Computed values

Q: What does r²SCAN+rVV10 give for Mg3Te2Se (Cc) (at 300 K)?
A: The phonon frequency at which cumulative κ_lat reaches 50% of the total is 34 cm⁻¹ and the phonon frequency at which cumulative κ_lat reaches 90% of the total is 79 cm⁻¹.

Q: What does r²SCAN give for petedunnite (CaO₆Si₂Zn)?
A: The frequency of the most intense IR-active phonon is 864 cm⁻¹, the intensity of the strongest IR band is 1070 km/mol, the total integrated IR intensity is 7059 km/mol and the highest polar longitudinal optical phonon frequency is 1124 cm⁻¹.

Task: estimate the r²SCAN result for MgO₃Te (Pnma).
Answer: frequency of the most intense IR-active phonon 614 cm⁻¹, intensity of the strongest IR band 644 km/mol, total integrated IR intensity 3838 km/mol and highest polar longitudinal optical phonon frequency 749 cm⁻¹

Task: estimate the r²SCAN result for AgS₈Y₅ (I-4) (remark: without LO-TO splitting).
Answer: highest Γ-point phonon frequency 319 cm⁻¹